Computed values

Q: What does RPBE give for Pt diffusion along the coincidence interface of Cu(111) with N-terminated WC-type TaN(0001) (matched at 4:3 surface cells, rotated by 30°, TaN strained by -0.6% and -0.6%) (remark: the same calculation in r2SCAN missed its lab check; an idealized interface)?
A: The segregation energy, E_seg, with respect to the most stable bulk site in Cu (negative for attraction) is -0.03 eV.

Task: estimate the RPBE result for Pt diffusion along the coincidence interface of Cu(111) with bcc Ta(110) (coincidence lattice with 14:10 surface cells, θ = 10.2°, ε(Ta) = 3.1%, -2.7%) (remark: the same calculation in r2SCAN missed its lab check; an idealized interface).
Answer: segregation energy, E_seg, with respect to the most stable bulk site in Cu (negative for attraction) -0.66 eV

Task: estimate the PBEsol result for diffusion of Ag along the Cu(111)–Ti(0001) coincidence boundary (coincidence lattice with 4:3 surface cells, θ = 30°, ε(Ti) = -0.6%, -0.6%) (remark: the same calculation in r2SCAN missed its lab check; an idealized interface; may depend on the cell's width).
Answer: segregation energy, E_seg, with respect to the most stable bulk site in Cu (negative for attraction) -0.12 eV

Task: estimate the RPBE result for W solute at the Σ17(410)[001] STGB in fcc Cu (areal solute density 1.26 atoms/nm²) (remark: the same calculation in r2SCAN missed its lab check).
Answer: ΔE_seg of the lowest-energy segregation site vs. the most stable bulk Cu site (negative = favourable) -0.39 eV